The Ta_i defect in β-trisilicon tetranitride was studied in DFT (r2SCAN) (remark: the spin is unsure; a lower state may be missing), where its number of unpaired electrons in the +4 charge state equals 1, its number of unpaired electrons in the +3 charge state equals 2, its number of unpaired electrons in the +2 charge state equals 3, its number of unpaired electrons in the +1 charge state equals 2, its number of unpaired electrons in the 0 charge state equals 1 and its number of unpaired electrons in the -1 charge state equals 0.0. The N_O defect in rutile titanium(IV) oxide was studied in DFT (r2SCAN), where its number of unpaired electrons in the +5 charge state equals 0.0, its number of unpaired electrons in the +4 charge state equals 1, its number of unpaired electrons in the +3 charge state equals 0.0 and its number of unpaired electrons in the -1 charge state equals 0.0. The Ar_i defect in carbon (C) (Fd-3m) was studied in DFT (r2SCAN) (remark: the spin is unsure; a lower state may be missing), where its number of unpaired electrons in the +2 charge state equals 0.0, its number of unpaired electrons in the +1 charge state equals 1, its number of unpaired electrons in the 0 charge state equals 0.0 and its on-site magnetic moment of Ar in the +1 charge state, integrated over the PAW sphere equals 0.01 μB. The As_Cd defect in cubic cadmium monosulfide (F-43m) was studied in DFT (r2SCAN), where its number of unpaired electrons in the +3 charge state equals 0.0, its number of unpaired electrons in the +2 charge state equals 1, its number of unpaired electrons in the +1 charge state equals 0.0 and its on-site magnetic moment of As in the +2 charge state, integrated over the PAW sphere equals 0.10 μB. The Nb_Ga defect in α-gallium sesquioxide was studied in DFT (r2SCAN) (remark: the spin is unsure), where its number of unpaired electrons in the +2 charge state equals 0.0 and its number of unpaired electrons in the +1 charge state equals 1. Within DFT (r2SCAN), the C_i defect in Al7BN8 (Cm) (an ordered alloy) (remark: the spin is unsure; a lower state may be missing) is found to have a number of unpaired electrons in the +4 charge state of 0.0, a number of unpaired electrons in the +2 charge state of 0.0, a number of unpaired electrons in the 0 charge state of 0.0, a number of unpaired electrons in the -1 charge state of 1, a number of unpaired electrons in the -2 charge state of 0.0 and an on-site magnetic moment of C in the -1 charge state, integrated over the PAW sphere of 0.34 μB. The La_Si defect in zinc-blende carborundum was studied in DFT (r2SCAN), where its number of unpaired electrons in the 0 charge state equals 1, its number of unpaired electrons in the -1 charge state equals 0.0 and its on-site magnetic moment of La in the 0 charge state, integrated over the PAW sphere equals 0.14 μB. The Cu_Hf defect in monoclinic hafnium(IV) oxide (P21/c) was studied in DFT (r2SCAN) (remark: the spin is unsure), where its number of unpaired electrons in the +3 charge state equals 0.0, its number of unpaired electrons in the +2 charge state equals 1, its number of unpaired electrons in the +1 charge state equals 0.0, its number of unpaired electrons in the -2 charge state equals 1, its number of unpaired electrons in the -3 charge state equals 0.0 and its on-site magnetic moment of Cu in the +2 charge state, integrated over the PAW sphere equals 0.03 μB.